Computed values

| Compound | System | Functional | Remark | Optical relative permittivity parallel to a | ε_∞ along b | Optical permittivity ε_∞ along c |
|---|---|---|---|---|---|---|
| anatase TiO2 with 1 Y for Ti and 1 Ta for Ti in 16 formula units | lowest arrangement found, stress-free, space group P1, the ideal anatase cell's axes a ≤ b | DFT (LDA) | the same calculation in PBEsol on the r2SCAN+rVV10 structure missed its lab check | 6.51 | 6.46 | 5.89 |